DFT results

Task: estimate the PBE result for a sheet of FeBr2 (two layers, parallel, Br over Fe).
Answer: mean density of states in a window of roughly ±0.2 eV centred on EF 0.864 states/eV per atom, spin polarisation of the electronic states near the Fermi level -100 % and maximum spin magnetic moment on a single atom 3.385 Bohr magnetons

Task: estimate the LDA result for SnHfSrBaO6 (R-3m, no. 166) (superlattice, 2/2 stacking).
Answer: orientationally averaged effective hole mass (harmonic average) 1.110 m0

Task: estimate the PBEsol result for TaWN (R3m) (1 + 1 superlattice).
Answer: ΔHf -0.54 eV atom⁻¹

Task: estimate the WC result for NiB (nickel monoboride) (Pnma, no. 62).
Answer: calculated bandgap energy 0.00 eV
Experimentally, NiB (Cmcm) has a band gap of 0 eV (metallic, no gap).

Task: estimate the PBE+D3(BJ) result for an atomically thin sheet of InYCl2 (two monolayers stacked with a 180° twist, chlorine above indium).
Answer: mean density of states in a window of roughly ±0.2 eV centred on EF 0.994 states/eV per atom and bilayer binding energy 0.253 J/m2

Q: What does r2SCAN give for an atomically thin sheet of SnSb2Te4 (untwisted bilayer, Te over a subsurface Te site of the other layer)?
A: The calculated lowest direct bandgap is 0.454 eV.

Q: What does PBEsol give for ordered ZrGe0.5Si0.5O4 (Pm, no. 6)?
A: The atomic volume is 10.7 Å^3/atom.

Q: What does PBE give for ordered In0.5Al0.25Ga0.25As0.5P0.5 (Pmm2, no. 25) (superlattice, 1/1 stacking)?
A: The orientationally averaged effective hole mass (harmonic average) is 0.134 m0.

Task: estimate the PW91 result for ordered In0.5Al0.5N (P3m1, no. 156).
Answer: calculated bandgap energy 0.90 eV
When In0.5Al0.5N (alloy, wurtzite, P63mc) is measured, the optical gap is 2.56 eV (film, sputtered on sapphire, degenerate n-type 10^20-10^21 cm-3, Burstein-Moss shifted).

Q: What does PBE give for ordered In0.5Ga0.5As0.5P0.5 (Pmm2, no. 25) (superlattice, 3/3 stacking)?
A: The mean In–neighbor distance (4 nearest neighbors) is 2.599 Å.

Task: estimate the PBEsol result for ordered PbHf0.5Ti0.5N2 (Cm, no. 8) (superlattice, 1/1 stacking).
Answer: calculated bandgap energy 1.96 eV

Task: estimate the PBE+D3(BJ) result for an atomically thin sheet of CuI (copper iodide) (parallel-stacked bilayer, I on top of I).
Answer: CBM depth below vacuum 2.82 eV

Task: estimate the vdW-DF-cx result for SnHfPbBaO6 (P4/mmm, no. 123) (superlattice, 2/2 stacking).
Answer: electron effective mass m* 0.40 m0

Task: estimate the LDA result for an atomically thin sheet of WSeTe (two monolayers stacked with a 180° twist, tellurium above selenium).
Answer: calculated bandgap energy 0.78 eV

Task: estimate the PBE+D3(BJ) result for 2H-WSe2 (P63/mmc).
Answer: cell parameter a 3.279 Å, c lattice constant 12.79 Å, density 9.532 g/cm³, mean distance to the closest neighbouring atom 2.534 Å and mean Se–neighbor distance (3 nearest neighbors) 2.534 Å
Measurements on it find a = 3.286 Å (2H) and a density of 9.2 g/cm³ (hexagonal, 298 K).

Task: estimate the r2SCAN result for Pt3Co3Fe2 (P-4m2, no. 115).
Answer: mean density of states in a window of roughly ±0.4 eV centred on EF 0.643 states/eV per atom, spin polarisation of the electronic states near the Fermi level -54.25 % and maximum spin magnetic moment on a single atom 3.287 Bohr magnetons